* α′-Ag₃In, uniaxial strain ε = +1% along [001]: PBE (remark: doubtful: the k-mesh, or the interpolation on it, may be too coarse) density 9.596 g/cm³, mean distance to the nearest neighbour 2.978 Å, shortest distance from In to its first shell of neighbours 2.978 Å, longest distance from In to its first shell of neighbours 3.002 Å, mean transverse strain -0.600 %
* SrSnBr₄ (space group #129): r2SCAN+D3(BJ) density 4.642 g/cm³, mean distance to the nearest neighbour 2.941 Å, lattice constant a 5.609 Å, lattice constant c 11.96 Å, mean distance from the Sn site to its 5 nearest neighbours 2.855 Å
* Nb₂CN (space group #74): r2SCAN density 7.963 g/cm³, mean distance to the nearest neighbour 2.187 Å, lattice constant a 6.305 Å, lattice constant b 8.912 Å, lattice constant c 6.289 Å
* NbPtS₄ (space group #10): PBE+D3(BJ) density 6.137 g/cm³, mean distance to the nearest neighbour 2.425 Å, lattice constant a 5.412 Å, lattice constant b 3.495 Å, lattice constant c 5.956 Å, β of the conventional cell 90.81 °
* Mg4Se3S (space group Pm-3m): PBE density 3.781 g/cm³, mean distance to the nearest neighbour 2.719 Å, lattice constant a 5.438 Å, mean distance from the Mg site to its 6 nearest neighbours 2.719 Å
* La₂FeSiO₆ (space group #2): PBE (remark: not the ground state) density 6.525 g/cm³, mean distance to the nearest neighbour 1.956 Å, lattice constant a 5.391 Å, lattice constant b 5.410 Å, lattice constant c 5.480 Å, mean distance from the Fe site to its 6 nearest neighbours 2.119 Å
* ordered SnSe₁.₅Te₀.₅ (space group #156): r2SCAN+D3(BJ) density 6.191 g/cm³, mean distance to the nearest neighbour 2.828 Å, lattice constant a 3.886 Å, lattice constant c 12.35 Å, mean distance from the Sn site to its 6 nearest neighbours 2.923 Å
* Y₃Pt₄ (space group #148): r2SCAN density 12.12 g/cm³, mean distance to the nearest neighbour 2.845 Å, lattice constant a 13.20 Å, lattice constant c 5.706 Å, mean distance from the Pt site to its first shell of neighbours 3.064 Å